Simulation summary

PBEsol run on Sc3NiAl3Si2 (P-62m) finished: minimum optical phonon frequency ω_min at the Γ point (imaginary modes negative) = 171.1 cm⁻¹
PBEsol run on VNi14Ge (vanadium nickel germanide) (P4/mmm) finished: electronic density of states near the Fermi level (within about 0.4 eV) = 1.419 states/eV per atom, spin polarization near the Fermi level = -29.62 %, highest spin magnetic moment among all atomic sites = 0.549 μ_B
vdW-DF run on intermetallic NbNi3, film with its surfaces parallel to the (0001) planes, roughly 13 angstroms thick finished: E_vac − EF = 4.57 eV
r2SCAN run on LaP2 (lanthanum phosphide) (Cc), barium substituting for lanthanum (Ba_La) (site 3 of 4), sublattice concentration 1/8 finished: length of lattice vector a = 12.70 Å, lattice parameter b = 14.09 Å, unit cell dimension c = 8.939 Å, average distance from the impurity site to the 10 nearest atoms = 3.234 Å, ΔV_atom/V_atom = 2.343 %
r2SCAN run on RbBeCl3 (C2/m), neutral Cl vacancy (4-fold site), 30-atom cell, from the pure elements finished: defect formation energy = 4.73 eV
r2SCAN+SOC run on intermetallic Sr2MgAu(110) slab (P4/mmm), d_slab = 8.1 Å (remark: doubtful) finished: electronic density of states near the Fermi level (within about 0.2 eV) = 0.844 states/eV per atom
r2SCAN+D3(BJ) run on GaSnTe (gallium tin telluride) (R-3m), 2D sheet, 2L finished: E_vac − EF = 4.38 eV
PBEsol+SOC run on InAu3 (Fm-3m) (remark: doubtful: it includes the strain energy of another functional's geometry) finished: formation energy = -0.08 eV per atom
HISS run on intermetallic La3Cu8Zn (P3m1), neutral vacancy on the lanthanum sublattice (V_La) (next to 12 Cu and 4 La), 36 atoms per supercell finished: electronic density of states near the Fermi level (within about 0.4 eV) = 0.407 states/eV per atom
PBEsol run on ThCr2Si2-type LaCo2P2 (I4/mmm), (101) surface, 10.6 Å film finished: E_vac − EF = 4.50 eV
HSE06 run on intermetallic BaCuGa2(110) slab (Cmcm), d_slab = 7.8 Å finished: E_vac − EF = 3.92 eV
r2SCAN run on NbK3Se2Te2(110) slab (Fmm2), d_slab = 20.2 Å finished: surface energy = 0.20 J m⁻²
r2SCAN run on Si2CGe(010) slab (C2/m), d_slab = 5.3 Å (remark: doubtful: it includes the strain energy of another functional's geometry) finished: surface energy = 0.95 J m⁻²
PBEsol run on MoSn2O6 (P42/mnm), (001) surface, 9.7 Å film finished: surface energy = 0.25 J m⁻²
vdW-DF3-opt1 run on Ta6Nb5 (C2/m), (001) surface, 18.5 Å film finished: electronic density of states near the Fermi level (within about 0.2 eV) = 1.386 states/eV per atom
r2SCAN run on Ti6C2O (P4_2/mnm) finished: formation energy = -1.22 eV per atom
BLYP run on Rb2NaP (P63/mmc) finished: computed Eg = 0.22 eV
PBEsol run on intermetallic LaGa6Al (P4/mmm), neutral vacancy on the aluminum sublattice (V_Al), 32 atoms per supercell finished: average nearest-neighbor outward relaxation at the defect site = -0.208 Å, displacement d_max of the most displaced host atom = 0.216 Å
rVV10 run on Pd5BiSe2 (palladium bismuth selenide) (I4/mmm), 2D sheet, 1 monolayer finished: formation energy = -0.13 eV per atom
r2SCAN+rVV10 run on LaCoC (lanthanum cobalt carbide) (P2_1/c) finished: formation energy = -0.26 eV per atom
r2SCAN run on Y3Al4Ge2 (yttrium aluminum germanide) (P31m), neutral nitrogen interstitial defect (N_i), 27 atoms per supercell finished: electronic density of states near the Fermi level (within about 0.4 eV) = 0.338 states/eV per atom
r2SCAN run on La2PdNiSb2 (lanthanum palladium nickel antimonide) (P-6m2), (11-20)-oriented surface, d_slab = 4.5 Å finished: valence band maximum below the vacuum level = 3.98 eV
PBEsol run on Li2ReO3 (lithium rhenium oxide) (R-3c) finished: electronic density of states near the Fermi level (within about 0.4 eV) = 0.458 states/eV per atom, spin polarization near the Fermi level = -0.24 %, highest spin magnetic moment among all atomic sites = 0.362 μ_B
r2SCAN run on intermetallic Mg2Sc2Pd (I4/mmm) finished: computed Eg = 0.00 eV